According to HSE, the point defect F_S in Rb6InP3S14 [#15] (site 8f at 0.07 0.05 0.35) has a transition level above valence band (+1/-1) of 2.05 eV and a transition level below conduction band (+1/-1) of 1.01 eV.
At the r²SCAN+rVV10 with HSE06 band edges level, the point defect V_H in C14H14Cl2N4Zn [#4] (site 2a at 0.35 0.9 0.86) (remark: further charges may be stable) shows a transition level above valence band (+1/0) of 2.43 eV, a transition level below conduction band (+1/0) of 2.85 eV, a transition level above valence band (0/-1) of 3.16 eV and a transition level below conduction band (0/-1) of 2.12 eV.
At the r²SCAN with HSE06 band edges level, In on Cd's site in Cu2CdGeSeS3 [Cm] shows a transition level above valence band (+1/0) of 1.40 eV and a transition level below conduction band (+1/0) of 0.01 eV.
At the r²SCAN+rVV10 with HSE06 band edges level, the point defect Mg_Y in YCuTe2 (yttrium copper telluride) [#156] shows a transition level above valence band (0/-1) of 0.02 eV and a transition level below conduction band (0/-1) of 1.10 eV.
According to HSE, the point defect Gd_Ag in AgIn3P2Se2 [#115] (remark: further charges may be stable; 4f levels left out) has a transition level above valence band (+2/+1) of 0.90 eV, a transition level below conduction band (+2/+1) of 0.04 eV, a transition level above valence band (+1/0) of 0.93 eV and a transition level below conduction band (+1/0) of 0.01 eV.
At the r²SCAN+rVV10 with HSE06 band edges level, the point defect V_Cd in stannite Cu2CdGeTe4 (remark: further charges may be stable) shows a transition level above valence band (0/-1) of 0.04 eV, a transition level below conduction band (0/-1) of 0.65 eV, a transition level above valence band (-1/-2) of 0.15 eV and a transition level below conduction band (-1/-2) of 0.53 eV.
According to HSE, the point defect H_i in AgMg2InS4 (silver magnesium indium sulfide) [#121] has a transition level above valence band (+1/-1) of 2.17 eV and a transition level below conduction band (+1/-1) of 0.65 eV.
According to HSE, the point defect P_Si in Li2CdSiS4 [#31] has a transition level above valence band (+1/-1) of 2.95 eV and a transition level below conduction band (+1/-1) of 0.92 eV.
At the DD-RSH-CAM level, the point defect Li_i in 2H-WS2 [#194] shows a transition level above valence band (+1/0) of 1.54 eV and a transition level below conduction band (+1/0) of 0.08 eV.
At the r²SCAN with HSE06 band edges level, P on S's site in IrSiS [P21/c] shows a transition level above valence band (0/-1) of 0.21 eV and a transition level below conduction band (0/-1) of 1.61 eV.
At the r²SCAN with HSE06 band edges level, B on Si's site in CaSi(BO3)2 [R-3] (remark: further charges may be stable) shows a transition level above valence band (+3/+2) of 0.51 eV, a transition level below conduction band (+3/+2) of 7.34 eV, a transition level above valence band (+2/+1) of 1.56 eV, a transition level below conduction band (+2/+1) of 6.29 eV, a transition level above valence band (+1/-1) of 2.15 eV and a transition level below conduction band (+1/-1) of 5.70 eV.
According to HSE, the point defect H_i in Zn3BeSe4 (zinc beryllium selenide) [#121] has a transition level above valence band (+1/-1) of 1.59 eV and a transition level below conduction band (+1/-1) of 1.39 eV.